Computed values

Q: What does DFT (r2SCAN) give for the (321) surface of tetragonal Fe3B (space group I-4)?
A: The specific surface energy is 2.6 J/m^2.

Q: What does DFT (r2SCAN) give for a (0001)-oriented surface of Bi2O3 (space group R3, No. 146)?
A: The specific surface energy is 0.5 J/m^2.

Q: What does DFT (r2SCAN) give for a (0 0 1)-oriented surface of Ir2CsSi2 (space group I4/mmm, No. 139)?
A: The specific surface energy is 0.3 J/m^2.

Q: What does DFT (r2SCAN) give for the (100) surface of BeGeSi29N40 (space group Pm)?
A: The specific surface energy is 2.6 J/m^2.

Q: What does r2SCAN+rVV10 give for a (0001)-oriented surface of In2Se (space group P-3m1, No. 164)?
A: The specific surface energy is 0.4 J/m^2.

Task: estimate the DFT (r2SCAN) result for a (1 0 1)-oriented surface of Mg4Ba3Si4 (space group Immm, No. 71).
Answer: specific surface energy 0.8 J/m^2

Q: What does DFT (r2SCAN) give for the (0001) surface of hcp Cd (space group P63/mmc)?
A: The specific surface energy is 0.3 J/m^2.
In experiments on Cd (phase not stated), the mean surface energy is 0.67 J/m² (573 K).

Task: estimate the DFT (r2SCAN) result for the (01-12) surface of NiCo3Ge6Te6 (space group R-3).
Answer: specific surface energy 0.8 J/m^2

Task: estimate the DFT (r2SCAN) result for a (01-12)-oriented surface of ZrMgAs2 (space group P-3m1, No. 164).
Answer: specific surface energy 0.8 J/m^2

Task: estimate the DFT (r2SCAN) result for a (0 0 1)-oriented surface of Bi6Sn9OSe2 (space group Cm, No. 8).
Answer: specific surface energy 0.3 J/m^2

Task: estimate the r2SCAN+D4 result for a (0001)-oriented surface of Ga2SiS2 (space group P-3m1, No. 164).
Answer: specific surface energy 0.1 J/m^2

Task: estimate the DFT (r2SCAN) result for a (10-13)-oriented surface of AuScGe (space group P63mc, No. 186).
Answer: specific surface energy 1.3 J/m^2

Q: What does DFT (r2SCAN) give for the (0001) surface of YNi2Zn3 (space group P6/mmm) (no spin)?
A: The specific surface energy is 1.6 J/m^2.

Task: estimate the DFT (r2SCAN) result for the (112) surface of TlSe2 (space group I4/mcm).
Answer: specific surface energy 0.1 J/m^2

Q: What does r2SCAN+rVV10 give for a (01-12)-oriented surface of B2AsP (space group P3m1, No. 156) (remark: may be polar)?
A: The specific surface energy is 2.1 J/m^2.

Q: What does RPBE give for a (0 0 1)-oriented surface of eta′-Sn5Cu6?
A: The specific surface energy is 0.6 J/m^2.

Task: estimate the DFT (r2SCAN) result for a (10-14)-oriented surface of Ti3C (space group R-3m, No. 166).
Answer: specific surface energy 2.3 J/m^2

Q: What does DFT (r2SCAN) give for a (10-11)-oriented surface of Cr10Al4O21 (space group R3, No. 146) (remark: may be polar)?
A: The specific surface energy is 2.2 J/m^2.

Q: What does r2SCAN+rVV10 give for a (2 1 1)-oriented surface of Cu3AsS4 (space group P-43m, No. 215)?
A: The specific surface energy is 0.1 J/m^2.

Q: What does DFT (r2SCAN) give for a (20-23)-oriented surface of MAX-phase SnHf2N?
A: The specific surface energy is 1.4 J/m^2.

Q: What does DFT (r2SCAN) give for a (1 1 1)-oriented surface of NiGe2 (space group Cmce, No. 64) (different cut, spin-unpolarized)?
A: The specific surface energy is 0.8 J/m^2.

Q: What does DFT (r2SCAN) give for a (1 3 1)-oriented surface of SnWTi7O (space group C2221, No. 20)?
A: The specific surface energy is 2.1 J/m^2.

Q: What does r2SCAN+rVV10 give for a (1 1 1)-oriented surface of ReRbO4 (space group Pbcn, No. 60)?
A: The specific surface energy is 0.2 J/m^2.

Task: estimate the r2SCAN+rVV10 result for a (1 1 0)-oriented surface of SnHgAg2Te2Se2 (space group C2, No. 5).
Answer: specific surface energy 0.4 J/m^2

Task: estimate the DFT (r2SCAN) result for a (0 0 1)-oriented surface of Be3Cu (space group P-4m2, No. 115).
Answer: specific surface energy 2.5 J/m^2

Task: estimate the DFT (r2SCAN) result for the (10-2) surface of Cu2B2O5 (space group P-1).
Answer: specific surface energy 0.2 J/m^2

Q: What does DFT (r2SCAN) give for a (11-20)-oriented surface of MoO3 (space group P-62m, No. 189)?
A: The specific surface energy is 0.5 J/m^2.

Q: What does DFT (r2SCAN) give for a (11-21)-oriented surface of NbN (space group P-62m, No. 189)?
A: The specific surface energy is 2.7 J/m^2.

Task: estimate the DFT (r2SCAN) result for the (100) surface of Gd3TiO5N (space group Cmc21).
Answer: specific surface energy 1.3 J/m^2

Task: estimate the DFT (r2SCAN) result for a (1 3 1)-oriented surface of AlNi2AgO6 (space group C2/m, No. 12) (NSP calculation).
Answer: specific surface energy 1.2 J/m^2

Task: estimate the DFT (r2SCAN) result for a (1 0 0)-oriented surface of RuNi2Ta (space group Ama2, No. 40) (NSP calculation).
Answer: specific surface energy 2.6 J/m^2

Q: What does DFT (r2SCAN) give for a (10-11)-oriented surface of Ni3CoAs8 (space group R-3, No. 148) (NSP calculation)?
A: The specific surface energy is 0.9 J/m^2.